DFT results

r²SCAN+rVV10 predicts that germanium at the arsenic position (GeAs) in zinc-blende AlAs (No. 216) (1 of 27 replaced) (remark: doubtful) has a net spin magnetic moment per cell of 0.250 μB and a largest local magnetic moment (spin contribution) of 0.044 μB.
r²SCAN+SOC predicts that a neutral C interstitial in HfNbW2C3 (R3m) (28-atom cell) has an electronic DOS in a window of about ±0.4 eV centered on the Fermi energy of 0.319 states/eV per atom.
LDA gives LaIn2ScO6 (R3) (remark: doubtful: it includes the strain energy of another functional's geometry) an enthalpy of formation of -2.83 eV per atom.
LDA predicts that a (11-20)-oriented rhombohedral BiSeTeTl surface (No. 160) (film thickness 8.7 Å) (remark: doubtful: it includes the strain energy of another functional's geometry) has a specific surface energy of 0.42 J/m^2.
PBE+D3(BJ) predicts that a (10-10)-oriented hexagonal ILi surface (film thickness 11.9 Å) has a specific surface energy of 0.25 J/m^2.
GGA-PBEsol gives orthorhombic Al2AsBi3Ga2 (No. 42) an atomic volume of 29.3 Å3/atom.
r²SCAN predicts that a slab model of the (100) surface of CdGeSrTe4 (slab thickness of about 13 Å, surface indexed in the ordered cell) has an ionization potential of 5.67 eV.
PBE+D3(BJ) predicts that a two-dimensional crystal of monoclinic ordered MoS1.5Se0.5 (No. 8) (2L) has a computed minimum direct band gap of 1.324 eV.
GGA-PBEsol predicts that a (110)-oriented tetragonal GaSnTe2 surface (No. 123) (film thickness 12.2 Å) has an electron work function of 4.51 eV.
SevenNet-0+D3(BJ) (machine-learned potential) gives orthorhombic ordered Sb2Se1.5S1.5 (No. 31) a K_0 of 25 GPa.
r²SCAN+rVV10 gives boron at the nitrogen position (BN) in B1 NZr (1 of 16 replaced) (remark: doubtful) an energy of substitution of 2.34 eV.
GGA-PBEsol predicts that a (001)-oriented monoclinic Ni3Sn4 surface (No. 12) (film thickness 15.0 Å) has an electron work function of 4.36 eV.